Relaxed structures from a DFT study of interstitial F in Al2SbAs (P-4m2)

They can include metastable forms and reference structures, such as a clean host or a free molecule. Learned potentials proposed many of the starting structures, and made any amorphous part.

A periodic cell (Al24As12FSb12, charge -1), relaxed in r2SCAN+rVV10 with forces of up to 0.16 eV/Å left:
49
Lattice="-4.1789 -8.3578 -5.9181 4.1789 -8.3578 5.9181 -8.3578 4.1789 5.9181" pbc="T T T"
Al -4.099 -6.411 -4.257
F -3.881 -8.379 -3.014
As -6.249 -6.265 -2.966
Al -2.35 -8.356 -1.829
Al -2.028 -12.608 -1.603
Al -6.206 -8.366 -1.604
Al -6.247 -4.186 -1.607
Al -2.029 -4.114 -1.598
Sb -0.172 -8.341 -0.125
Sb 0.021 -12.624 0.047
Sb -4.147 -12.53 -0.018
Sb -8.345 -4.184 0
Sb -4.147 -4.187 -0.011
Sb -4.176 -8.347 0.09
Sb 0.016 -4.051 0.055
Al 0 -10.421 1.491
Al 0.004 -6.261 1.488
Al -4.143 -10.458 1.612
Al -8.288 -6.303 1.574
Al -4.143 -6.248 1.635
Al -8.294 -2.067 1.576
Al -4.146 -2.098 1.59
Al 0.089 -1.899 1.692
As -6.242 -10.451 2.941
As -2.041 -10.457 2.948
As -2.03 -6.26 2.947
As -10.323 -6.379 2.96
As -6.233 -6.26 2.978
As -6.229 -2.088 2.961
As -2.067 -2.101 2.953
As -10.342 -1.98 2.951
Al 2.088 -8.362 4.224
Al -6.233 -12.551 4.267
Al -6.277 -8.367 4.324
Al -2.045 -8.356 4.289
Al -6.33 -4.17 4.343
Al -2.071 -4.178 4.306
Al -6.287 0.004 4.33
Sb -4.14 -8.354 5.877
Sb 0.047 -8.367 5.897
Sb -4.183 -4.18 5.891
Sb -4.15 -0.012 5.876
Al -4.157 -6.268 7.485
Al 0.037 -6.269 7.488
Al -4.157 -2.089 7.488
As -6.275 -6.261 8.803
As -2.056 -6.289 8.84
As -6.276 -2.104 8.805
Sb -4.171 -4.17 11.702

A periodic cell (Al24As12FSb12, charge +1), relaxed in r2SCAN+rVV10 with forces of up to 0.30 eV/Å left:
49
Lattice="-4.1789 -8.3578 -5.9181 4.1789 -8.3578 5.9181 -8.3578 4.1789 5.9181" pbc="T T T"
As -6.156 -6.287 -2.988
F -2.71 -7.241 -2.368
Al -2.189 -12.514 -1.661
Al -1.995 -3.978 -1.731
Al -6.212 -8.376 -1.613
Al -6.208 -4.223 -1.625
Al -2.225 -8.643 -1.446
Sb -0.113 -12.371 -0.09
Sb -4.071 -4.254 -0.095
Sb -8.321 -4.229 -0.058
Sb -0.041 -16.676 0.012
Sb -8.31 -8.341 -0.018
Sb -4.262 -8.475 0.15
Al 0.02 -14.483 1.427
Al -4.027 -2.17 1.543
Al -0.046 -10.341 1.588
Al -8.31 -6.272 1.6
Al -4.132 -6.294 1.582
Al -0.066 -6.242 1.587
Al -7.984 -2.215 1.553
Al 0.006 -2.079 1.56
Al -4.241 -10.543 1.702
As -10.152 -1.44 2.288
As 2.065 -10.239 2.93
As -10.444 -6.313 2.88
As -6.221 -6.24 2.941
As 2.045 -6.216 2.911
As -6.324 -10.452 3.027
As -2.114 -10.459 3.002
As -2.118 -6.315 3.025
As -6.042 -2.102 3
As -2.015 -2.125 2.975
Al -6.346 -8.316 4.295
Al 2.02 -8.22 4.335
Al -6.249 -4.191 4.334
Al -2.084 -4.201 4.341
Al -6.226 0.018 4.33
Al -6.312 -12.531 4.352
Al -2.159 -8.414 4.4
Sb -4.168 -4.152 5.93
Sb -8.392 -4.109 5.854
Sb -8.349 0.017 5.878
Sb -0.043 -8.376 5.97
Sb -0.015 -4.216 5.955
Sb -4.359 -8.318 6.076
Al -4.191 -2.057 7.515
Al 0.05 -6.288 7.555
Al -4.157 -6.17 7.587
As -2.047 -6.25 8.908

A periodic cell (Al24As12FSb12, atomic moments summing to 0.5 μB), relaxed in r2SCAN+rVV10 with forces of up to 0.28 eV/Å left:
49
Lattice="-4.1789 -8.3578 -5.9181 4.1789 -8.3578 5.9181 -8.3578 4.1789 5.9181" pbc="T T T"
Al -4.102 -6.576 -4.095
F -3.982 -8.318 -3.184
As -6.277 -6.232 -2.928
Al -2.02 -12.545 -1.57
Al -6.261 -8.32 -1.553
Al -2.121 -8.302 -1.642
Al -6.24 -4.141 -1.586
Al -2.037 -4.077 -1.557
Sb -4.135 -12.488 -0.008
Sb -8.346 -8.313 0.023
Sb -4.151 -8.3 0.035
Sb -0.012 -8.31 -0.011
Sb -8.329 -4.138 0.021
Sb -4.152 -4.143 0.013
Sb 0.037 -3.941 0.063
Al 0.019 -10.472 1.567
Al -4.119 -10.396 1.584
Al -8.288 -6.237 1.61
Al -4.146 -6.224 1.626
Al 0.019 -6.158 1.572
Al -4.151 -2.05 1.603
Al -8.289 -2.029 1.596
Al 0.08 -1.705 1.816
As -6.21 -10.398 2.924
As -2.044 -10.419 2.962
As -10.312 -6.28 3.014
As -6.226 -6.232 2.997
As -2.043 -6.219 2.96
As -10.313 -1.977 3.014
As -6.229 -2.035 2.984
As -2.091 -2.049 2.99
Al -6.15 -12.505 4.221
Al 2.048 -8.322 4.2
Al -6.241 -8.344 4.339
Al -2.035 -8.317 4.304
Al -6.253 -4.132 4.34
Al -2.052 -4.138 4.323
Al -6.252 0.065 4.342
Sb -4.123 -8.32 5.897
Sb 0.053 -8.332 5.902
Sb -4.144 -4.136 5.914
Sb -8.311 -8.515 5.976
Al -4.136 -6.232 7.486
Al 0.051 -6.234 7.478
Al -4.142 -2.052 7.505
As -2.033 -6.253 8.83
As -6.245 -6.246 8.823
As -6.252 -2.034 8.833
Sb -4.145 -4.134 11.571

A periodic cell (Al24As12FSb12, charge +1), relaxed in r2SCAN+rVV10 with forces of up to 0.24 eV/Å left:
49
Lattice="-4.1789 -8.3578 -5.9181 4.1789 -8.3578 5.9181 -8.3578 4.1789 5.9181" pbc="T T T"
Sb -4.188 -8.323 -5.883
As -6.266 -6.221 -2.955
As -2.11 -10.455 -2.929
As -2.094 -6.274 -2.913
Al -2.076 -12.532 -1.567
Al -2.097 -8.365 -1.563
Al -6.266 -8.319 -1.608
Al -2.072 -4.178 -1.566
Al -6.274 -4.142 -1.586
Sb -4.177 -12.495 0.016
Sb 0.011 -12.497 0.049
Sb -4.196 -8.334 0.007
Sb 0.006 -8.339 0.018
Sb -8.351 -4.372 -0.004
Sb -4.181 -4.139 -0.014
Al 0.01 -14.604 1.619
Al -4.194 -10.403 1.608
Al -0.039 -10.402 1.635
Al -8.431 -6.404 1.584
Al -4.187 -6.226 1.557
Al 0.059 -6.223 1.553
Al -4.198 -2.074 1.591
Al -0.007 -2.062 1.612
Al -8.38 -2.406 1.717
As -6.327 -6.179 2.857
As -2.042 -6.164 2.86
As -2.107 -2.043 2.948
As -6.25 -10.388 3.016
As -2.138 -10.373 3.014
As 2.1 -6.268 2.986
As -6.285 -2.058 2.958
As 2.024 -10.41 3.052
Al -6.367 -8.2 4.246
Al -2.024 -8.2 4.24
Al -6.307 -4.157 4.3
Al -2.043 -4.13 4.284
Al -6.274 0.027 4.326
Al -6.267 -12.468 4.385
Al 2.055 -8.316 4.395
Sb -4.197 -7.613 5.652
Sb -4.166 -4.271 5.859
Sb -4.175 -0.126 5.901
Sb -8.336 0.051 5.918
Sb -0.05 -8.312 5.966
F -4.314 -9.712 6.235
Al 0 -6.211 7.527
Al -4.164 -2.157 7.561
Al -4.193 -6.178 7.785
As -2.046 -6.202 8.953

A periodic cell (Al24As12FSb12, charge +1), relaxed in r2SCAN+rVV10 with forces of up to 0.28 eV/Å left:
49
Lattice="-4.1789 -8.3578 -5.9181 4.1789 -8.3578 5.9181 -8.3578 4.1789 5.9181" pbc="T T T"
As -2.096 -6.307 -2.952
As -6.165 -6.249 -2.85
Al -1.941 -12.684 -1.79
Al -6.228 -8.396 -1.588
Al -2.075 -8.428 -1.617
Al -2.08 -4.191 -1.644
Al -6.212 -4.117 -1.529
Sb -8.335 -8.307 -0.05
Sb -0.04 -12.495 0.016
Sb -4.152 -8.611 0.014
Sb -8.367 -4.151 -0.003
Sb -4.122 -4.085 0.024
Al -4.23 -6.354 1.465
Al 0.03 -6.29 1.496
Al 0.01 -14.59 1.594
Al 0.037 -10.378 1.551
Al -8.358 -6.247 1.575
Al -8.372 -2.067 1.585
Al 0.013 -2.095 1.551
Al -4.142 -1.914 1.593
Al -4.156 -10.461 2.012
F -4.181 -12.264 2.383
As -2.132 -6.355 2.746
As -10.454 -6.327 2.924
As -6.254 -6.221 2.9
As -2.053 -2.091 2.927
As -6.246 -2.002 2.898
As -1.941 -10.375 3.04
As -6.37 -10.324 3.05
Al -2.131 -4.312 4.101
Al 2.136 -8.366 4.189
Al -6.176 -4.118 4.223
Al -2.1 -8.275 4.288
Al -6.26 0.039 4.306
Al -6.342 -12.458 4.387
Al -6.307 -8.23 4.351
Sb 0.054 -5.011 5.452
Sb 0.046 -8.022 5.784
Sb -8.282 -4.174 5.806
Sb -4.081 -4.19 5.83
Sb -4.175 -8.345 5.896
Sb 4.102 -8.328 5.946
Sb -8.353 0.009 5.877
Al -4.072 -2.079 7.367
Al -4.156 -6.247 7.461
Al 0.026 -5.724 7.948
As -6.155 -2.183 8.658
As -6.237 -6.296 8.818
As -2.153 -6.207 8.937

A periodic cell (Al24As12FSb12, charge -1), relaxed in r2SCAN+rVV10 with forces of up to 0.18 eV/Å left:
49
Lattice="-4.1789 -8.3578 -5.9181 4.1789 -8.3578 5.9181 -8.3578 4.1789 5.9181" pbc="T T T"
Sb -4.177 -8.374 -5.808
As -6.211 -6.276 -2.92
Al -2.064 -12.579 -1.588
Al -6.248 -8.384 -1.589
Al -2.046 -8.387 -1.598
Al -6.325 -4.188 -1.551
Al -2.079 -4.214 -1.585
Sb -8.523 -4.153 -0.101
Sb -8.332 -8.375 0.022
Sb -4.141 -8.386 -0.001
Sb -4.185 -4.208 0.004
Al -8.354 -6.219 1.53
Al -8.348 -2.069 1.506
Al -4.154 -10.464 1.613
Al 0.005 -10.484 1.616
Al -4.161 -6.294 1.6
Al 0.035 -6.294 1.598
Al -4.152 -2.111 1.591
Al 0.04 -2.124 1.634
Al 0.053 -14.629 1.656
As -6.272 -6.305 2.924
As -6.27 -2.15 2.908
As -2.079 -10.461 2.99
As 2.083 -10.509 2.968
As -6.221 -10.408 2.974
As -10.397 -6.306 2.975
As -2.061 -6.308 2.953
As -10.377 -2.113 2.973
As -2.059 -2.117 2.964
Al -6.522 -12.622 4.119
Al 2.156 -8.414 4.32
Al -6.259 -4.223 4.263
Al -2.056 -4.212 4.297
Al -6.218 -0.115 4.322
Al -2.122 -8.371 4.368
Al -6.204 -8.35 4.353
Sb -4.162 -4.157 5.828
Sb -8.327 -8.393 5.929
Sb 0.037 -8.398 5.886
Sb -8.311 -4.216 5.926
Sb 0.019 -4.211 5.938
Sb -8.325 -0.018 5.922
Sb -4.167 -8.199 6.018
Al 0.107 -6.337 7.501
Al -4.127 -2.121 7.518
Al -4.084 -6.027 7.697
As -1.917 -6.443 8.878
F -3.92 -4.425 8.881
As -6.238 -2.122 8.882

A periodic cell (Al24As12FSb12, charge -1), relaxed in r2SCAN+rVV10 with forces of up to 0.30 eV/Å left:
49
Lattice="-4.1789 -8.3578 -5.9181 4.1789 -8.3578 5.9181 -8.3578 4.1789 5.9181" pbc="T T T"
As -6.27 -6.278 -2.969
Al -5.976 -4.096 -1.769
Al -2.095 -12.493 -1.625
Al -6.275 -8.306 -1.576
Al -2.039 -8.327 -1.56
Al -2.192 -4.126 -1.604
Sb -8.173 -4.149 -0.086
Sb -4.163 -12.499 0.019
Sb -8.366 -8.325 0.029
Sb -4.176 -8.286 0.001
Sb -12.487 -4.181 0.015
Sb -0.054 -4.193 0.003
Sb -0.006 -8.507 0.117
Sb -4.164 -4.149 0.156
Al 0.015 -14.621 1.605
Al -4.246 -10.379 1.581
Al -0.018 -6.309 1.569
Al -8.354 -6.19 1.572
Al -8.348 -2.114 1.589
Al 0 -2.097 1.598
Al -4.182 -6.255 1.677
Al -4.183 -2.038 1.685
Al -0.038 -10.675 1.808
F -0.129 -12.283 3.048
As -6.293 -10.439 2.975
As -2.222 -10.289 2.97
As -10.444 -6.218 2.955
As -6.287 -6.245 2.99
As -2.074 -6.221 2.998
As 2.057 -6.237 2.963
As -10.42 -2.082 2.977
As -6.288 -2.065 3.012
As -2.07 -2.037 2.998
Al -6.266 -8.341 4.319
Al -2.082 -4.13 4.34
Al -6.19 -12.519 4.367
Al -2.121 -8.279 4.373
Al 2.118 -8.3 4.356
Al -6.321 -4.163 4.378
Al -6.296 0.028 4.36
Sb -8.365 -8.378 5.873
Sb 0.004 -8.349 5.939
Sb -4.181 -4.15 5.929
Sb -4.203 -8.32 5.977
Al 0.003 -6.251 7.524
Al -4.203 -2.064 7.537
Al -4.162 -6.218 7.555
As -6.219 -6.182 8.922
As -2.069 -6.243 8.907

A periodic cell (Al24As12FSb12, charge +1), relaxed in r2SCAN+rVV10 with forces of up to 0.38 eV/Å left:
49
Lattice="-4.1789 -8.3578 -5.9181 4.1789 -8.3578 5.9181 -8.3578 4.1789 5.9181" pbc="T T T"
As -2.103 -6.294 -2.939
As -6.278 -6.213 -2.944
Al -2.188 -8.5 -1.745
Al -2.173 -12.541 -1.617
Al -6.244 -8.307 -1.588
Al -6.296 -4.153 -1.55
Al -2.119 -4.211 -1.569
Sb -0.036 -16.618 -0.021
Sb -4.207 -12.506 0.031
Sb -4.134 -8.343 0.002
Sb -8.399 -4.161 0.013
Sb -4.194 -4.15 0.024
F -0.577 -7.155 0.601
Al -0.099 -2.007 1.549
Al -0.018 -14.569 1.613
Al -4.205 -10.418 1.605
Al -8.381 -6.274 1.554
Al -4.138 -6.248 1.579
Al -8.392 -2.08 1.598
Al -4.214 -2.072 1.632
Al -0.035 -10.53 1.792
Al -0.098 -5.927 1.77
As -10.53 -6.363 2.826
As -6.255 -6.308 2.885
As 2.09 -10.466 3.014
As -6.302 -10.442 2.954
As -2.149 -10.402 3.033
As 2.025 -6.282 2.963
As -6.319 -2.087 2.981
As -2.122 -2.041 2.988
As -2.164 -6.159 3.092
Al -6.203 -4.225 4.237
Al -6.294 -12.527 4.316
Al -6.259 -8.355 4.29
Al 2.029 -8.355 4.345
Al -6.263 0.018 4.32
Al -2.113 -8.291 4.377
Al -2.155 -4.078 4.414
Sb -8.382 -4.855 5.604
Sb -8.387 -8.293 5.854
Sb -4.222 -8.338 5.942
Sb -4.169 0.003 5.898
Sb -8.37 0.125 5.876
Sb -0.029 -8.339 5.966
Sb -4.253 -4.139 5.98
Al -4.204 -6.256 7.527
Al -0.015 -6.236 7.533
Al -4.231 -2.044 7.532
As -2.108 -6.256 8.88

A periodic cell (Al24As12FSb12, charge +1), relaxed in r2SCAN+rVV10 with forces of up to 0.25 eV/Å left:
49
Lattice="-4.1789 -8.3578 -5.9181 4.1789 -8.3578 5.9181 -8.3578 4.1789 5.9181" pbc="T T T"
As -2.085 -6.293 -2.953
As -6.274 -6.266 -2.948
Al -2.17 -8.469 -1.74
Al -2.124 -12.532 -1.553
Al -6.257 -8.359 -1.597
Al -6.29 -4.198 -1.568
Al -2.12 -4.212 -1.578
Sb -0.014 -16.68 -0.005
Sb -4.135 -8.402 -0.024
Sb -8.387 -4.207 0.003
Sb -4.195 -4.188 0.014
Sb -0.023 -4.103 -0.026
F 0.107 -7.246 0.695
Al -8.361 -6.318 1.548
Al -4.114 -6.308 1.535
Al -0.009 -14.632 1.618
Al -4.196 -10.47 1.598
Al -8.372 -2.123 1.583
Al -4.206 -2.113 1.627
Al -0.067 -2.056 1.572
Al -0.009 -10.579 1.766
Al -0.005 -5.937 1.833
As -6.216 -6.393 2.845
As -6.288 -10.5 2.948
As -10.486 -6.373 2.865
As -2.13 -10.453 3.008
As 2.11 -10.467 3.003
As -2.127 -6.241 3.035
As 2.098 -6.25 3.05
As -6.311 -2.152 2.979
As -2.113 -2.095 2.983
Al -6.183 -4.324 4.188
Al -6.285 -12.582 4.314
Al -6.245 -8.418 4.283
Al -6.277 -0.047 4.327
Al -2.093 -8.352 4.358
Al 2.055 -8.367 4.357
Al -2.152 -4.151 4.387
Sb -8.363 -4.917 5.56
Sb -8.346 -8.361 5.891
Sb -4.199 -8.384 5.926
Sb -0.032 -4.2 5.944
Sb -4.178 -0.042 5.897
Sb -0.017 -8.381 5.958
Sb -4.258 -4.186 5.966
Al -4.185 -6.299 7.514
Al -0.012 -6.287 7.533
Al -4.222 -2.085 7.535
As -2.104 -6.315 8.885

A periodic cell (Al24As12FSb12, charge -1), relaxed in r2SCAN+rVV10 with forces of up to 0.17 eV/Å left:
49
Lattice="-4.1789 -8.3578 -5.9181 4.1789 -8.3578 5.9181 -8.3578 4.1789 5.9181" pbc="T T T"
F -3.919 -8.577 -2.983
As -6.238 -6.275 -2.976
Al -2.342 -8.415 -1.826
Al -2.039 -12.624 -1.621
Al -6.203 -8.388 -1.62
Al -6.244 -4.196 -1.613
Al -2.026 -4.143 -1.587
Sb -0.166 -8.308 -0.123
Sb -4.146 -12.528 -0.02
Sb -8.338 -4.187 -0.006
Sb -4.151 -4.186 -0.011
Sb -4.176 -8.345 0.083
Sb 0.012 -3.993 0.078
Al 0.003 -10.374 1.509
Al 0.01 -6.222 1.482
Al 0.053 -14.633 1.579
Al -4.139 -10.453 1.608
Al -8.249 -6.313 1.556
Al -4.125 -6.245 1.631
Al -8.329 -2.084 1.588
Al -4.173 -2.098 1.591
Al 0.094 -1.821 1.76
As -6.237 -10.452 2.939
As -10.274 -6.415 2.935
As -2.02 -6.267 2.949
As -2.097 -2.125 2.947
As -2.042 -10.459 2.951
As -6.209 -6.253 2.974
As -6.255 -2.081 2.966
As -10.397 -2.021 2.95
Al 2.101 -8.374 4.239
Al -6.235 -12.548 4.272
Al -6.249 -8.361 4.306
Al -2.046 -8.361 4.296
Al -6.326 -4.166 4.344
Al -2.079 -4.189 4.31
Al -6.302 0.01 4.343
Sb -8.332 -8.351 5.917
Sb -4.139 -8.364 5.892
Sb 0.048 -8.366 5.902
Sb -4.185 -4.186 5.899
Sb -4.142 -0.017 5.86
Al -4.159 -6.272 7.493
Al 0.037 -6.267 7.492
Al -4.15 -2.087 7.484
As -6.272 -6.279 8.819
As -2.058 -6.286 8.845
As -6.269 -2.123 8.802
Sb -4.161 -4.133 11.725

A periodic cell (Al24As12FSb12, charge -1), relaxed in r2SCAN+rVV10 with forces of up to 0.30 eV/Å left:
49
Lattice="-4.1789 -8.3578 -5.9181 4.1789 -8.3578 5.9181 -8.3578 4.1789 5.9181" pbc="T T T"
As -6.229 -6.237 -2.991
Al -6.218 -8.332 -1.659
Al -2.024 -12.523 -1.617
Al -2.05 -8.337 -1.617
Al -6.251 -4.152 -1.608
Al -2.035 -4.147 -1.629
Sb -4.139 -12.514 -0.05
Sb -4.146 -8.328 -0.016
Sb -8.325 -4.187 0.011
Sb -4.129 -4.149 -0.041
Sb 0.01 -12.493 0.064
Al -8.347 -2.016 1.497
Al 0.046 -14.597 1.591
Al -4.085 -10.448 1.556
Al 0.051 -10.399 1.617
Al -8.285 -6.318 1.604
Al -4.129 -6.224 1.573
Al 0.03 -6.24 1.583
Al -4.151 -2.058 1.56
Al 0.049 -2.06 1.562
As -6.111 -10.547 2.939
F -8.079 -8.457 2.891
As -10.41 -6.241 2.94
As -6.187 -6.154 2.941
As -10.396 -2.066 2.942
As -6.261 -2.061 2.892
As -2.048 -2.069 2.913
As -2.035 -10.407 2.964
As -2.057 -6.226 2.954
Al -6.51 -8.361 4.083
Al -6.25 0.02 4.23
Al -6.205 -12.582 4.301
Al -2.131 -8.314 4.33
Al 2.116 -8.329 4.301
Al -6.2 -4.103 4.322
Al -2.101 -4.132 4.331
Sb -4.316 -8.296 5.797
Sb -4.149 0.059 5.777
Sb -8.316 -12.499 5.892
Sb 0.007 -8.329 5.885
Sb -8.319 -4.152 5.904
Sb -8.301 0.024 5.889
Sb -4.154 -3.993 5.974
Al -4.165 -6.207 7.399
Al 0.031 -6.236 7.475
Al -4.079 -1.805 7.643
As -2.084 -6.262 8.803
As -6.202 -6.232 8.86
As -6.252 -2.078 8.864

A periodic cell (Al48As24FSb24, charge -1), relaxed in r2SCAN+rVV10 with forces of up to 0.16 eV/Å left:
97
Lattice="0 8.3578 11.8363 8.3578 -12.5367 0 8.3578 12.5367 0" pbc="T T T"
Sb 8.345 -4.186 0.007
Sb 12.532 -4.167 0.007
Sb 4.158 -0.003 0.024
Sb 8.359 0.003 0.007
Sb 12.549 -0.001 0.008
Sb 8.356 4.191 0.012
Sb 12.539 4.174 0.005
Sb 8.344 -8.427 0.054
Sb 8.353 8.459 0.078
Al 8.359 -6.294 1.583
Al 4.222 -2.118 1.596
Al 8.366 -2.089 1.603
Al 12.551 -2.086 1.612
Al 4.213 2.117 1.59
Al 8.366 2.093 1.601
Al 12.55 2.089 1.606
Al 4.187 6.278 1.599
Al 8.363 6.305 1.581
Al 12.543 6.263 1.597
Al 8.401 -10.587 1.666
Al 8.406 10.636 1.701
F 8.615 12.51 2.918
As 6.272 -6.266 2.967
As 10.449 -6.237 2.959
As 6.288 -2.085 2.976
As 10.454 -2.081 2.965
As 6.284 2.087 2.967
As 10.452 2.079 2.961
As 14.621 2.094 2.976
As 2.162 2.193 2.956
As 10.449 6.233 2.961
As 6.277 6.266 2.966
As 10.536 10.335 2.963
As 6.257 10.446 2.987
Al 10.142 12.533 4.099
Al 6.269 -4.179 4.331
Al 10.453 -4.163 4.331
Al 10.427 0 4.336
Al 2.112 4.228 4.333
Al 6.272 4.176 4.325
Al 10.447 4.157 4.327
Al 14.626 4.176 4.325
Al 10.471 8.301 4.336
Al 6.27 8.357 4.326
Al 6.186 0.003 4.357
Al 14.647 0.004 4.352
Sb 3.983 0.011 5.806
Sb 8.362 -4.176 5.93
Sb 8.317 0.004 5.91
Sb 12.523 0.012 5.924
Sb 0.006 4.175 5.917
Sb 4.193 4.181 5.935
Sb 8.358 4.179 5.931
Sb 12.533 4.175 5.926
Sb 4.184 8.361 5.932
Sb 8.364 8.365 5.922
Sb 12.545 8.357 5.943
Sb 8.327 12.54 6.026
Al 8.365 -6.276 7.514
Al 8.349 -2.078 7.514
Al 4.161 2.04 7.476
Al 8.354 2.08 7.515
Al 12.535 2.089 7.531
Al 4.194 6.265 7.52
Al 8.362 6.277 7.518
Al 12.54 6.26 7.519
Al 4.182 10.463 7.512
Al 12.513 10.512 7.458
Al 8.357 10.432 7.557
Al 8.364 14.648 7.555
As 6.237 -2.06 8.848
As 10.449 -2.07 8.869
As 6.255 2.069 8.861
As 10.437 2.085 8.892
As 2.103 6.256 8.876
As 6.276 6.269 8.893
As 10.449 6.266 8.889
As 14.624 6.252 8.875
As 6.256 10.44 8.904
As 10.458 10.445 8.893
As 10.457 14.643 8.904
As 6.268 14.652 8.902
Al 6.268 4.155 10.223
Al 2.103 8.363 10.204
Al 14.596 8.371 10.18
Al 10.446 12.542 10.249
Al 6.272 12.55 10.242
Al 6.288 -0.001 10.255
Al 10.414 -0.001 10.27
Al 2.06 4.188 10.282
Al 10.439 4.173 10.251
Al 14.654 4.19 10.286
Al 6.252 8.353 10.268
Al 10.458 8.357 10.253
Sb 8.341 -4.166 11.718
Sb 4.189 4.168 11.826
Sb 4.18 12.555 11.827

A periodic cell (Al48As24FSb24, charge +1), relaxed in r2SCAN+rVV10 with forces of up to 0.18 eV/Å left:
97
Lattice="0 8.3578 11.8363 8.3578 -12.5367 0 8.3578 12.5367 0" pbc="T T T"
Sb 4.177 -4.187 0.022
Sb 4.168 0.003 0.027
Sb 8.354 0.005 0.05
Sb 12.53 -0.001 0.016
Sb 8.337 4.136 0.003
Sb 12.532 4.163 0.007
Sb 8.345 12.545 0.047
Al 8.293 -6.263 1.518
Al 4.176 6.282 1.538
Al 8.415 6.273 1.52
Al 8.368 -10.437 1.634
Al 4.177 -2.093 1.61
Al 8.345 -2.106 1.597
Al 12.536 -2.097 1.592
Al 4.175 2.103 1.607
Al 8.339 2.088 1.648
Al 12.537 2.085 1.609
Al 12.536 6.247 1.603
Al 8.369 10.434 1.595
As 10.386 -6.198 2.834
As 6.319 6.331 2.838
As 10.44 -2.082 2.947
As 6.271 10.453 2.946
As 6.265 -6.288 2.96
As 6.266 -2.097 2.97
As 2.116 2.119 3.012
As 6.227 2.105 3.019
As 10.445 2.09 2.979
As 14.625 2.087 2.978
As 10.444 6.252 2.958
As 10.443 10.443 2.964
Al 1.993 4.306 4.22
Al 6.355 4.291 4.225
Al 6.263 -4.198 4.318
Al 10.398 -4.175 4.274
Al 2.088 -0.012 4.347
Al 10.44 -0.007 4.322
Al 14.626 -0.01 4.324
Al 10.445 4.172 4.336
Al 14.63 4.167 4.338
Al 10.443 8.343 4.314
Al 6.311 8.36 4.272
Al 6.256 -0.021 4.356
Sb 4.17 4.896 5.618
Sb 4.176 8.268 5.832
Sb 8.351 -4.196 5.914
Sb 4.171 -0.213 5.942
Sb 12.53 -0.077 5.917
Sb 8.356 -0.023 5.923
Sb 12.536 4.125 5.93
Sb 8.338 4.175 5.935
Sb 12.528 8.25 5.905
Sb 8.353 8.344 5.912
Sb 8.348 12.516 5.927
Sb 8.372 16.707 5.941
F 4.066 2.831 6.252
Al 8.345 -6.27 7.517
Al 8.345 -2.116 7.511
Al 12.536 2.027 7.511
Al 8.35 2.062 7.501
Al 12.536 6.202 7.534
Al 8.368 6.269 7.514
Al 12.527 10.279 7.55
Al 4.174 10.375 7.519
Al 8.357 10.422 7.515
Al 8.363 14.596 7.516
Al 4.163 1.769 7.64
Al 4.179 6.365 7.743
As 6.266 -2.128 8.885
As 10.439 -2.124 8.87
As 6.266 2.075 8.887
As 10.438 2.063 8.865
As 2.047 6.273 8.939
As 6.307 6.288 8.938
As 10.44 6.258 8.891
As 14.627 6.263 8.892
As 6.262 10.417 8.874
As 10.434 10.403 8.891
As 6.267 14.602 8.872
As 10.431 14.59 8.917
Al 6.258 -0.041 10.243
Al 10.435 -0.024 10.224
Al 10.439 4.154 10.221
Al 14.624 4.161 10.225
Al 6.257 12.515 10.232
Al 2.105 4.158 10.261
Al 6.245 4.167 10.251
Al 10.431 8.336 10.272
Al 14.627 8.345 10.269
Al 2.066 8.371 10.292
Al 6.276 8.377 10.297
Al 10.434 12.48 10.267
Sb 8.348 -0.029 11.824
Sb 8.345 4.19 11.803
Sb 12.53 4.193 11.807
Sb 4.164 12.525 11.824
Sb 8.358 16.73 11.804
